Calculated properties

[r2SCAN+rVV10//rev-vdW-DF2] dissociation of adsorbed N2O into adsorbed NO and N on Mo(110) with 1.7 preadsorbed ethylbenzene molecules per nm², 1.75 nm² cell, PhEt: ethylbenzene (remark: the same calculation in rev-vdW-DF2 missed its lab check on clean surfaces' barriers; the search may have missed a lower arrangement of the layer; the clean surface's cell may differ in width; the clean surface's value is doubtful): energy of the transition state less that on the clean surface, both relative to the gas = -0.08 eV
[RPBE ΔSCF on r2SCAN+rVV10 geometries] bare NiSi(010), in the setting Pnma, whose b is the shortest axis, Al atom (bonded to O and 2 C, and to 2 Ni of the surface) of intact adsorbed AlMe2(OiPr), coverage 0.44 per nm² (remark: its lab check passed, but had no case like this; the thin slab distorts; the surface is metastable, as it has a lower form; its calibration, in a metal, may not carry over; at best metastable, as a reacted form is lower): core-level Al 2p3/2 binding energy (from the Fermi level, calibrated to one measured line) = 73.15 eV
[binary-encounter-Bethe (BEB) theory on G0W0 levels//ωB97X-D3(BJ)] gaseous Ph, name: phenyl radical (remark: this method missed its lab check): peak total electron-impact ionization cross section = 13.7 Å²
[rev-vdW-DF2//r2SCAN+rVV10] initially bare 4H-SiC(11-20), after adsorbing 11.2 F per nm², 1.07 nm² cell (remark: a rebuilt layer, which a real surface needn't reach; r2SCAN+rVV10 missed its lab check on level shifts): shift of the vacuum level from the unmodified surface (against the potential deep in the slab) = 1.30 eV
[PBEsol] rhombohedral LaAlO3 [R-3c], V migration by the interstitial mechanism, path: the lowest for long-range travel along one line, charge +2 (remark: not checked against measurements): migration barrier = 0.94 eV
[PBEsol] clean Ir(111) surface, band of the skeletal bend at N bonded to two C and two Ir (mixed with the skeletal bend at Ir bonded to 9 Ir and N; the 3rd highest in wavenumber of 3 such; one mode per cell) at the reacting site before the step NMe2* + H* → HNMe2 (earlier: HNMe2 dissociates at a bond to H), 1.0 nm² cell (remark: not checked against measurements): infrared intensity (per cell, field normal to the surface) = 0.0 km/mol
[PBEsol] a-InGaZnO4 terminated by OH at an areal density of 6.9 nm⁻², band of the O-H stretch of weakly hydrogen-bonded OH bonded to Ga and W (one mode per cell) at the reacting site before the step O-H* + O-WF5* → (O)2WF4* + HF (earlier: WF6 binds at O-H and loses F as HF), 1.2 nm² cell (remark: one small patch, and a learned potential made the glass): mean length of the stretching bonds = 0.983 Å
[harmonic transition-state theory on rev-vdW-DF2] dissociation of adsorbed CH3CH2I into adsorbed CH2CH2I and H on Ru(0001) with 1.3 preadsorbed ethylbenzene molecules per nm², 1.59 nm² cell, PhEt: ethylbenzene (remark: this method missed its lab check on clean surfaces' barriers; any barrier to entering the layer is left out; may be too fast, as any rise to the separated fragments isn't counted; a reactant or product has no intact minimum; further bonds break past the saddle): log10 of the reaction probability per collision from the gas (300 °C, if the layer doesn't block it) = 0.0
[PBEsol] Mg5 cluster on Rh(111), lowest form found, unreacted with the surface (remark: the same calculation in r2SCAN+rVV10 missed its lab check): binding energy per atom against isolated adatoms (positive if bound) = -0.08 eV, energy to detach one atom as an isolated adatom = -0.10 eV, energy per atom relative to the bulk metal = -0.94 eV, binding energy per atom against free atoms (positive if bound) = 2.66 eV, energy to split into adsorbed clusters of 3 and 2 atoms = -0.15 eV
[r2SCAN ΔSCF on r2SCAN+rVV10 geometries] bare (010) β-Ga2O3, Zn atom (in C2H5Zn; bonded to C, and to 2 O and Ga of the surface) of reacted ZnEt2 (split into C2H5Zn (on Ga and O) and C2H5 (on Ga)), coverage 0.73 per nm² (remark: its lab check passed, but had no case like this; the surface is metastable, as it has a lower form; its calibration, in a metal, may not carry over; other products may be lower): core-level Zn 2p3/2 binding energy (from the vacuum level of the adsorbate-free surface, calibrated to one measured line) = 1028.64 eV
[r2SCAN+rVV10//rev-vdW-DF2] Hf(CH3O)(MeCp)2(CH3) adsorbed on Hf/N-terminated HfN(100) (remark: the same calculation in rev-vdW-DF2 missed its lab check on binding energies): harmonic free energy of adsorption at 10 Pa (200 °C) = -1.34 eV, harmonic free energy of adsorption at 10 Pa (300 °C) = -1.02 eV, harmonic free energy of adsorption at 10 Pa (400 °C) = -0.70 eV
[BEEF-vdW on rev-vdW-DF2 geometries] clean rutile GeO2 (110) surface, ordered monolayer of the amine C18H39N (R-NH2 → RNH2*, R = octadecyl), 3.74 molecules per nm², 2 per cell (remark: not checked against measurements; sensitive to the slab's thickness): reaction energy per molecule (from the uncoated surface and the gas, negative if favourable) = -2.32 eV
[ωB97X-D3(BJ)] SiCl(CH3)3···SiHCl reactant complex on the gas-phase insertion pathway to CH3SiHClSiCl(CH3)CH3, singlet: entropy at 298 K and 1 bar relative to the separated reactants = -149.6 J/(mol K), Cl-Si distance (additional bond between the two reactants) = 2.55 Å, Cl-Si Mayer bond order (additional bond between the two reactants) = 0.39, total Hirshfeld charge on the first reactant's atoms = 0.20 e
[r2SCAN] rock salt magnesium oxide, O monovacancy, net spin 1 μB at charge +1 and 0 μB at charge 0 (remark: such energies were too low in their lab check): vertical emission energy if radiative (electron capture at charge +1) = 1.43 eV, vertical photoionization energy (electron release from charge 0) = 3.78 eV, vertical emission energy if radiative (hole capture at charge 0) = 1.91 eV, vertical photoionization energy (hole release from charge +1) = 4.26 eV
[ωB97M-V/SMD//B3LYP-D4] first intermediate in the aqueous cleavage of the Ge-N bond of GeF3-NHGe(OH)3 (a cluster model of the oxidised surface of a nitride of Ge) by HCl, 3 further explicit waters, etchant at 1 mol/L, its parts already together, associative path; at this point: adduct: Ge-N Wiberg bond order (bond to the leaving group) = 0.78, intrinsic atomic orbital charge on the central Ge = 1.65 e, intrinsic atomic orbital charge on the leaving N = -1.07 e, Ge-Cl Wiberg bond order (new bond) = 0.83
[r2SCAN] near-interface V_In at the cation-terminated In0.5Ga0.5As(001)/Al2O3 interface, 3.3 Å into the In0.5Ga0.5As from interface 2, the lower cation-terminated (001) face of In0.5Ga0.5As against Al2O3, at a site bonded to 4 As (remark: one site in one model; one charge is only metastable; the defect moves or rebonds away from this site; the same calculation in HSE06 missed its lab check): transition level above valence band of In0.5Ga0.5As (+2/+1) = -0.53 eV